Calculations on CrMnPd4Ga2 (space group P4/mmm, #123) with DFT (r2SCAN) yield an interband ε2 (3 eV) of 12 and an interband ε2 (5 eV) of 7.6.